r2SCAN+rVV10 gives C10H13NO2S in P-1 a C 2p orbital occupancy per atom of 3.0, a normalized first moment of the occupied C 2p projected density of states about the VBM of -4.09 eV, a H 1s orbital occupancy per atom of 0.7, a normalized first moment of the occupied H 1s projected density of states about the VBM of -5.15 eV, an O 2p orbital occupancy per atom of 4.8 and a normalized first moment of the occupied O 2p projected density of states about the VBM of -3.21 eV.

r²SCAN gives Ba6Ti5S15F in C2221 an electron band mass of 3.50 m_e.

r²SCAN predicts that ScZrPtZn in Pmmm has an E_form of -0.77 eV per atom.

r2SCAN+U predicts that Cu7Mn11O24 in P1 has an average Bader volume of Cu of 11.8 Å^3, an average Bader volume of Mn of 7.4 Å^3 and an average Bader volume of O of 11.5 Å^3.

r²SCAN predicts that PdAu in Pmma has a hyperbolic spectral bandwidth Δ(ħω) of 0.00 eV and a mean imaginary dielectric constant ε₂ due to interband transitions at wavelengths of 800 to 2500 nm of 33.

r²SCAN predicts that Li5CuF8 in R-3m has a mean Bader effective charge QB of Li of 0.91 e, a mean Bader effective charge QB of Cu of 1.74 e and a mean Bader effective charge QB of F of -0.79 e.

HSE06 predicts that KAgLa2Br8 in P2/m has a theoretical smallest direct gap of 3.80 eV and a theoretical energy gap including spin-orbit interaction of 3.77 eV.

r²SCAN predicts that AgZn2MnS4 in I-42m has a zz component of the Mn electric-field-gradient tensor in its principal axis system of -2.74 ×10²¹ V/m², an asymmetry parameter η of the Mn EFG tensor of 0.00, a size of the Mn NMR quadrupolar coupling CQ of 21.8 MHz, a frequency of the uppermost Mn NQR line of 6.55 MHz, a zz component of the S electric-field-gradient tensor in its principal axis system of -1.14 ×10²¹ V/m² and an asymmetry parameter η of the S EFG tensor of 0.20.

HSE06 gives Ca3BN3 in P63/m a theoretical smallest direct gap of 2.30 eV and a theoretical energy gap including spin-orbit interaction of 2.30 eV.

r²SCAN predicts that La12Co6In in Im-3 has a Fermi-level DOS projected onto La 5d orbitals (per eV per La atom) of 0.63, a Fermi-level DOS projected onto La 4f orbitals (per eV per La atom) of 0.071, a Fermi-level DOS projected onto Co 3d orbitals (per eV per Co atom) of 0.71, a Fermi-level DOS projected onto In 5s orbitals (per eV per In atom) of 0.015 and a Fermi-level DOS projected onto In 5p orbitals (per eV per In atom) of 0.90.

r²SCAN gives MgHfIrPd in F-43m a Hf 5d orbital occupancy per atom of 3.0, an occupied Hf 5d band centre relative to EF of -3.20 eV, an Ir 5d orbital occupancy per atom of 8.2, an occupied Ir 5d band centre relative to EF of -2.94 eV, a Pd 4d orbital occupancy per atom of 9.3 and an occupied Pd 4d band centre relative to EF of -3.85 eV.

r2SCAN+U gives K3CoO3 in P63/m an effective electron mass in the c direction of 12 m_e.